{"formula": "strontium hexagallate", "sg": "P6₃mc", "case": "(101̄0) slab", "xc": "r2SCAN", "surface energy [J/m2]": 1.7}